Computed values

| Formula | Case | Theory | Remark | Result |
|---|---|---|---|---|
| amorphous HfO₂ with no terminating surface groups | tricarbonyl(trimethylenemethane)ruthenium adsorbed on a full inhibitor layer of aniline (bound by aniline → C6H6N* + H*; 1.7 per nm²), 1.19 nm² cell | transition-state theory on optB88-vdW//r2SCAN+rVV10 | not checked against measurements; one patch of a glass that a learned potential made; with estimated vibrations | Arrhenius activation energy for molecular desorption (250 °C) 0.81 eV; log10[k_des,mol (s⁻¹)] at 150 °C 7.8; log10[k_des,mol (s⁻¹)] at 250 °C 9.7; log10[k_des,mol (s⁻¹)] at 350 °C 11.0 |
| O-precovered W(110) (θ = 0.5 ML, threefold hollows, 2×1 structure) | MoO2Cl2 adsorbed, 1.13 nm² cell | transition-state theory on rev-vdW-DF2//r2SCAN+rVV10 | not checked against measurements; a bond of the adsorbed molecule is much longer than in the gas | Arrhenius activation energy for molecular desorption (250 °C) 1.98 eV; log10[k_des,mol (s⁻¹)] at 150 °C -4.8; log10[k_des,mol (s⁻¹)] at 250 °C -0.3; log10[k_des,mol (s⁻¹)] at 350 °C 2.8; log10[k_des,mol (s⁻¹)] at 450 °C 4.9 |
| a-SiO₂ slab with 4.1 surface OH per nm² | dicarbonyl(cyclopentadienyl)(ethyl)ruthenium adsorbed on a full inhibitor layer of bis(dimethylamino)dimethylsilane (bound by SiMe2(NMe2)2 + H* → SiC4H12N* + C2H7N; 2.1 per nm²), less one molecule per cell,, 1.45 nm² cell | transition-state theory on optB88-vdW//r2SCAN+rVV10 | not checked against measurements; one patch of a glass that a learned potential made; the reference layer relaxed to a lower form; the slab has a lower form; with estimated vibrations | Arrhenius activation energy for molecular desorption (250 °C) 0.91 eV; log10[k_des,mol (s⁻¹)] at 150 °C 7.1; log10[k_des,mol (s⁻¹)] at 250 °C 9.2; log10[k_des,mol (s⁻¹)] at 350 °C 10.6 |
| clean (100) surface of TiN | Mo(CO)6 adsorbed on a full inhibitor layer of (dimethylamino)dimethyl(octyl)silane (bound by SiMe2(nOct)(NMe2) → SiC12H28N* + ½ H2; 1.1 per nm²), less one molecule per cell,, 1.78 nm² cell | transition-state theory on rev-vdW-DF2//r2SCAN+rVV10 | not checked against measurements; its electronic state is in doubt; with estimated vibrations | Arrhenius activation energy for molecular desorption (250 °C) 1.27 eV; log10[k_des,mol (s⁻¹)] at 150 °C 3.8; log10[k_des,mol (s⁻¹)] at 250 °C 6.7; log10[k_des,mol (s⁻¹)] at 350 °C 8.6 |
| pristine Ru(0001) | bis(cyclopentadienyl)cobalt adsorbed on a full inhibitor layer of acetylacetone (enol) (bound by Hacac → C5H7O2* + ½ H2; 2.5 per nm²), less one molecule per cell,, 1.57 nm² cell | transition-state theory on rev-vdW-DF2//r2SCAN+rVV10 | not checked against measurements; with estimated vibrations | Arrhenius activation energy for molecular desorption (250 °C) 0.98 eV; log10[k_des,mol (s⁻¹)] at 150 °C 4.7; log10[k_des,mol (s⁻¹)] at 250 °C 7.0; log10[k_des,mol (s⁻¹)] at 350 °C 8.5 |